Within LDA, Ni₈Si₇Ge [R3] (remark: doubtful: it includes the strain energy of another functional's geometry) is found to have an energy of mixing ΔE_mix (reference states: NiSi and NiGe, both in space group P213) of 8.040 meV per atom.